DFT results

r2SCAN predicts that the (10-11) surface of Co3GaGe2 (space group P6/mmm) (ending in 2 Co over Ge) has a WF of 4.26 eV.
r2SCAN predicts that the tetragonal BaAu₂Sn₂(001) surface (space group P4/nmm) (top layer half a plane of Ba, then Au) has a WF of 1.85 eV.
r2SCAN gives the orthorhombic LaPdAl₄(100) surface (space group Cmcm) (top layer LaPdAl₄, then LaPdAl₄) a WF of 3.96 eV.
r2SCAN gives the (100) surface of Mg5Pd10Si16 (space group F-43m) (ending in 2 Si over 2 Si and MgPd4) a WF of 4.77 eV.
r2SCAN gives the cubic EuTl₃(111) surface (space group Pm3̄m) (top layer EuTl₃, then EuTl₃) a WF of 3.43 eV.
r2SCAN gives the (0001) surface of SrAgGa (space group P-6m2) (ending in half a plane of Sr over AgGa) a WF of 2.21 eV.
r2SCAN predicts that the orthorhombic NbMnP(001) surface (space group Pnma) (top layer Mn, then P) has a WF of 4.00 eV.
r2SCAN predicts that the (001) surface of Mg6CrVO8 (space group P4/mmm) (ending in MgCrO2 over Mg2O2) has a WF of 2.46 eV.
r2SCAN gives the cubic CaIn₅O₈(111) surface (space group F4̄3m) (top layer half a plane of In, then In and 3 O) a WF of 4.18 eV.
r2SCAN predicts that the (100) surface of Pt5P2 (space group C2/c) (ending in P over Pt) has a WF of 5.08 eV.
r2SCAN gives the (10-11) surface of Ca4Ag3Sn (space group R-3m) (ending in Ag over Ca, Ag, Ca and Sn) a WF of 2.92 eV.
r2SCAN predicts that the (103) surface of LaNi2Ge2 (space group I4/mmm) (ending in Ni over Ge) has a WF of 3.81 eV.
r²SCAN+rVV10 gives the (100) surface of Sn5Se7 (space group C2/m) (ending in Sn over Se and Se) a WF of 4.84 eV.
r2SCAN gives the hexagonal CaLa₅In₃(0001) surface (space group P6̄2m) (top layer Ca, then La₃In₃) a WF of 2.79 eV.
r2SCAN predicts that the hexagonal Ca₂RhAl₃(0001) surface (space group P6₃/mmc) (top layer Rh, then Ca) has a WF of 2.64 eV.
r2SCAN predicts that the orthorhombic Mn₅Ga₂B₂(110) surface (space group Cmce) (top layer Mn, then Mn and B) has a WF of 3.96 eV.
r2SCAN gives the rhombohedral Sm₂Co₅Ga₂(011̄2) surface (space group R3̄m) (top layer Sm, then 2 Co) a WF of 3.24 eV.
r2SCAN predicts that the tetragonal ZnIn₄Ga(110) surface (space group I422) (top layer half a plane of In, then In) has a WF of 4.05 eV.
r2SCAN predicts that the cubic TiNiCuIn(100) surface (space group F4̄3m) (top layer half a plane of NiCu, then TiIn) has a WF of 4.31 eV.
r2SCAN predicts that the orthorhombic TiW₄B₆(110) surface (space group Cmmm) (top layer half a plane of B, then Ti) has a WF of 4.38 eV.
r2SCAN predicts that the tetragonal Ba₄CaMg(100) surface (space group P4/mmm) (top layer half a plane of Ba₂Mg, then Ba₂Ca) has a WF of 2.59 eV.
r2SCAN gives the orthorhombic LiBa₃Ru₂O₉(001) surface (space group Cmcm) (top layer BaO₃, then Ru) a WF of 4.44 eV.
r2SCAN gives the tetragonal LaMnNiGe₂(101) surface (space group I4̄m2) (top layer half a plane of La, then Ni) a WF of 3.05 eV.
r2SCAN predicts that the (010) surface of Y4Ni3Cu (space group Pmm2) (ending in Y2NiCu over Y2Ni2) has a WF of 3.31 eV.